First-principles data

pristine TiN(100), I atom (in H2ISi; bonded to Si, and to Ti of the surface) of the adsorbed product of the step SiH2I2 → SiH2I* + I*, coverage 0.86 × 10¹⁴ cm⁻²
functional: RPBE ΔSCF on r2SCAN+rVV10 geometries
remark: its lab check passed, but had no case like this; the program warned about the relaxation's electronic state; the product may have lower forms
BE(I 3d5/2) relative to the Fermi edge with single-line experimental calibration: 620.22 eV